Crystal & Space group & observed & Theory & E$_{f}$ [eV atom⁻¹] \\
\hline
strontium lead oxide (SrPbO$_{2}$) & P2$_{1}$/m & - & r2SCAN+rVV10 & -2.13 \\
LiBiTe2 & R-3m & - & r2SCAN+rVV10 & -0.60 \\
ordered W$_{0.875}$Mo$_{0.125}$Se$_{2}$ & P-6m2 & - & r2SCAN+rVV10 & -0.63 \\
perovskite GdNiO$_{3}$ & Pnma & - & r2SCAN & -2.46 \\
terbium rhenium carbide (Tb$_{2}$ReC$_{2}$) & Pnma & - & r2SCAN & -0.55 \\
B3 AlAs & - & formation enthalpy -27.8 kcal/mol (298 K) & HSEsol & -0.61 \\
rubidium scandium sulfide (RbScS$_{2}$) & R-3m & - & HSE06 & -1.91 \\
Ac$_{2}$Po$_{3}$S$_{2}$ & Cmcm & - & r2SCAN & -1.59 \\